{"compound": "clean Co(0001) single-crystal surface", "system": "ordered monolayer of the thiol C11H24OS (R-SH → RS* + ½ H2, R = 11-hydroxyundecyl), 2-molecule cell, 5.44 molecules/nm²", "method": "rev-vdW-DF2", "number of gauche bonds in the tails [per cell]": 0, "mean number of bonds to the surface [per molecule]": 3, "mean bond length from the molecule's S to the surface's Co [Å]": 2.32}